Simulation summary

freestanding (101)-oriented HfO2 thin film 8 cation layers thick, cut from the ferroelectric orthorhombic Pca2_1 phase, P ∥ c, 1 O²⁻ adion on the positive face and 1 O²⁻ vacancy on the negative face per 36 Å² cell; one-shot HSE06 on r2SCAN+rVV10 orbitals and geometries (remark: not checked against measurements; the bare film is only metastable); ionization energy shift with respect to the bare film (referenced to the bulk band edge, average of both faces): -0.65 eV
freestanding ZrO2 membrane with (110) faces and 4 cation layers, derived from the centrosymmetric Pbcn polymorph, reference cell for hkl: 5.0 × 5.6 × 5.2 Å, adsorbate loading per face: 3 H2O per 39 Å²; r2SCAN+rVV10 (remark: not checked against measurements; the Pbcn crystal isn't quite a minimum; the bare film is only metastable; it may have no barrier to the lower form; some molecules are loosely bound and turn easily; sensitive to the arrangement of H; only metastable); ionization energy shift with respect to the bare film (referenced to the bulk band edge, average of both faces): 0.73 eV
freestanding (011)-oriented Hf0.5Zr0.5O2 thin film 8 cation layers thick, cut from the ferroelectric orthorhombic Pca2_1 phase, polar axis along c, alternating Hf and Zr planes, 1 OH⁻ adsorbed on the positive surface and 1 H⁺ on the negative surface per 37 Å² cell; one-shot HSE06 on r2SCAN+rVV10 orbitals and geometries (remark: not checked against measurements; the bare film is only metastable; sensitive to the arrangement of H); ionization energy shift with respect to the bare film (referenced to the bulk band edge, average of both faces): 0.52 eV